## silver(I) orthoborate (space group No. 155), r2SCAN structure
LAK results
remark: its Fermi surface is small, so slight doping could change this greatly; the lattice has imaginary phonons at 295 K in one or more functionals
areal ballistic conductance for transport normal to the (0001) plane: 0.0450 ×10¹⁵ S/m²
areal ballistic conductance for transport normal to the (10-10) plane: 0.0433 ×10¹⁵ S/m²
areal ballistic conductance for transport normal to the (11-20) plane: 0.0436 ×10¹⁵ S/m²
areal ballistic conductance for transport normal to the (10-11) plane: 0.0452 ×10¹⁵ S/m²

## SiCH3 on tetragonal MoSi2(112) with Si termination
rev-vdW-DF2 results
remark: this method missed its lab check; the surface itself rearranges
E_form (ref. CH4(g), SiH4(g), H2(g)): -0.17 eV

## gaseous AlCl(SMe), name: chloro(methanethiolato)aluminium
ωB97M-V without VV10//ωB97X-D3(BJ) results
remark: not checked against measurements
isotropic static electronic polarizability: 12.3 Å^3

## freestanding ZrO2 membrane with (111) faces and 5 cation layers, derived from the polar oIII polymorph (Pca2_1), polar axis c, with 1 × (O replaced by 2 Cl) on each face per 46 Å² cell
r2SCAN+rVV10 results
remark: not checked against measurements; includes the effect of the field from its faces' net charge; it may have no barrier to the lower form; only metastable
surface excess energy per unit area, averaged over the top and bottom surfaces and referenced to the crystal and free HCl and H2O at 0 K: 0.878 J/m^2
energy with respect to the bulk monoclinic (P21/c) phase and isolated HCl and H2O molecules at 0 K: 285.5 meV per cation
E(products) − E(reactants) per O replaced by 2 Cl when the clean slab reacts with HCl and liberates H2O: -2.030 eV
energy relative to the most stable structure found for this film: 28 meV per cation

## nitrogen-on-oxygen substitutional defect in amorphous indium-gallium-zinc oxide (In:Ga:Zn molar ratio of 4:2:3), at an O site originally bonded to Ga at 1.85 Å, Zn at 1.87 Å, In at 2.14 Å
HISS results
remark: a learned potential made the glass; not checked against measurements, and a related check on crystals missed; a single hole may be bound too weakly; one site in one model
effective correlation energy U: 0.65 eV

## low quartz (silicon(IV) oxide), V_O-mediated N_O diffusion, path: the lowest for long-range travel along one line, charge -1
GGA-PBEsol results
remark: a rival form or path lies close; not checked against measurements
volume of migration, defined as +∂E_m/∂p: -11.6 Å^3
biaxial strain sensitivity of the activation energy for migration, (001) plane, tension positive: 96 meV/%
lowest (signed) strain coefficient of the migration energy among orientations, under uniaxial tension along [100]: -7 meV/%
largest (most positive) strain coefficient of the migration energy among orientations, under uniaxial tension along [100]: 132 meV/%

## Ba3Bi4Li4 (space group No. 71), r2SCAN structure, axes a < b < c
LAK results
remark: without dispersion, so weakly bound layers or chains may lie too far apart
average carrier speed at the Fermi level: 4.19 ×10⁵ m/s

## clean Si(001)-2×1, band of the antisymmetric Si-H stretch of SiH3 bonded to Ge (2 modes per cell) at the reacting site after the step SiH4(g) → SiH3* + H* (at neighbouring atoms of two dimers in one row (bare Si and bare Ge)), 2.4 nm² cell
r2SCAN+rVV10 results
remark: the product may have lower forms
mean internuclear distance r of the bonds taking part in the stretch: 1.483 angstrom
Cartesian interatomic force constant along the bond: 16.9 eV/Å²

## wurtzite Al0.67Sc0.33N with Ga on 16.7% of the cation sites, (0001) film at +2% biaxial strain, one quasi-random Al24Sc16Ga8N48 cell
r2SCAN+rVV10 results
mean in-plane Born effective charge of N (plane normal to c): -2.78 e
average Born effective charge of N along the c axis: -3.00 e

## In on Hf's site near the interface of amorphous HfO2 on amorphous InGaZn4O7, 0.7 Å into the amorphous HfO2 from interface 1, at a site bonded to 5 O
HSE results
remark: one site in one model; a metastable level; this method missed its lab check; includes rebonding
mass-weighted distortion ΔQ (+1/0): 15.6 amu^½ Å

## low-density a-InGaZnO4 model with ρ = 4.75 g·cm⁻³, O atom (bonded to 1 In, 1 Ga and 1 Zn; 3.70 Å from the defect) at interstitial H (charge +1; as a hydroxyl; nearest metals Zn at 2.3 Å, Zn at 2.4 Å, In at 2.6 Å, Zn at 2.7 Å and Ga at 2.9 Å)
r²SCAN results
remark: such values missed their lab check; a learned potential made the glass
¹⁷O quadrupolar coupling constant C_Q: -2.06 MHz
asymmetry η_Q of the quadrupole coupling tensor: 0.60

## amorphous In-Ga oxide (In:Ga = 1:5), Ga atom (neighbours O at 1.88, 1.88, 1.93 and 1.97 Å; H at 1.69 Å; nearest metal Ga at 2.79 Å; 1.69 Å from the defect) at interstitial H (charge -1; as H on metal; nearest metals Ga at 1.7 Å, Ga at 1.8 Å, Ga at 2.3 Å, Ga at 2.8 Å and In at 3.3 Å)
r²SCAN results
remark: not checked against measurements; a learned potential made the glass; usually not the lowest form at this charge; without the cell's charged background, about 0.2 eV higher per unit of positive charge; with the core hole its sign may differ
initial-state Ga 1s core-level shift (CLS) from the mean Ga binding energy in the defect-free film: -0.28 eV
initial-state gallium 1s core-electron binding energy minus that of the same atom without the defect: -0.48 eV

## the reactant complex of the gas-phase ligand exchange GaF3 + Si2H6 → GaHF2 + SiH3SiH2F, singlet
ωB97X-D3(BJ) results
length of the Ga–F bond that is cleaved in the reaction: 1.75 angstrom
bond order (Mayer) of the Ga–F bond broken on going from reactants to products: 0.96
length of the Si–H bond that is cleaved in the reaction: 1.54 angstrom
bond order (Mayer) of the Si–H bond broken on going from reactants to products: 0.69
r_Ga–H (bond formed during the reaction): 1.86 angstrom
Mayer bond order (MBO) of the Ga–H bond created during the reaction: 0.24

## Mo(110)/w-AlN(0001)/Mo(110) capacitor in short circuit, 8 cation planes thick, bcc Mo strained to fit the film, abrupt single-domain model, polarized from bottom to top, with one N moved from the film's outermost layer into the electrode at the bottom interface, one per 42 Å², neutral cell, planes counted from the interface that the polarization points away from
r2SCAN+rVV10 results
remark: not checked against measurements
layer-resolved out-of-plane cation–anion polar shift (cation layer 2): 0.59 angstrom
layer-resolved out-of-plane cation–anion polar shift (cation layer 3): 0.60 angstrom
layer-resolved out-of-plane cation–anion polar shift (cation layer 4): 0.60 angstrom
layer-resolved out-of-plane cation–anion polar shift (cation layer 5): 0.60 angstrom
layer-resolved out-of-plane cation–anion polar shift (cation layer 6): 0.60 angstrom
layer-resolved out-of-plane cation–anion polar shift (cation layer 7): 0.60 angstrom

## gas-phase dissociative ionization e⁻ + SnMeI → SnI + CH3⁺ + 2 e⁻
ωB97M-V//ωB97X-D3(BJ) results
remark: not checked against measurements
thermodynamic threshold (T = 0 K): 12.04 eV

## amorphous Ga2O3 (a-Ga2O3), O atom (neighbours Ga at 1.81 Å (which has 4 O), Ga at 1.84 Å (5 O), Ga at 1.90 Å (5 O)), defect-free, quenched sample 1, 1 eV broadening, energy scale calibrated to ZnO's measured peak
r2SCAN with half a core hole results
remark: such values missed their lab check; a learned potential made the glass
leading-edge position of the O K-edge XAS at σ_abs = 0.25 Mb: 533.35 eV
absorption-weighted mean photon energy ⟨E⟩ at the O K edge from 528 to 548 eV: 539.74 eV
X-ray absorption peak energy E_p (O K edge, 1st of 2 peaks): 535.6 eV
absorption peak position E_peak at the O K edge (peak 2 of 2): 542.1 eV